Simulation summary

According to r2SCAN, a freestanding 1.03-nm-thick (110)-oriented thin film of AlPt (P2₁3, cubic) (18 atomic layers, both faces Al-terminated and cut 0.65 Å above the next Al/Pt layer, 300 K, current along [1-10]) (remark: not checked against measurements) has a ballistic conductance per unit width G/W of 5.09 G₀/nm, a ballistic conductance per unit area of 0.381 ×10¹⁵ S/m², a ballistic conductance per unit area normalised by its bulk value of 1.95 and a conductivity normalised by its bulk value at the same constant τ of 1.60. According to r2SCAN on HSE06 geometries, substitutional Ti on the Zr site in monoclinic ZrO₂ (charge -2, spin 1, about C1 symmetry, nucleus: Ti with 7 O at 2.15 to 2.35 Å, part of the defect and with the most spin) has a net unpaired spin inside the atomic Voronoi polyhedron of 1.457 electrons. According to B2GP-PLYP-D3(BJ)//ωB97X-D3(BJ), gaseous GeClI (name: chloroiodogermylene) (remark: not checked against measurements; probably a little low, as the bonds to iodine come out too short) has a VEA of 1.37 eV and a first VDE of the corresponding monoanion of 1.77 eV. According to dielectric-dependent range-separated hybrid r2SCAN, an adatom of Al on free-standing monolayer 1T-HfS2 (remark: a shallow level, mostly set by the cell's size; depends on the cell's size; such values missed their lab check) has a (+/0) thermodynamic transition level above the valence band edge of 2.36 eV, a (+/0) thermodynamic transition level below the conduction band edge of 0.70 eV and an ε(+1/0) − E_vac of -5.14 eV.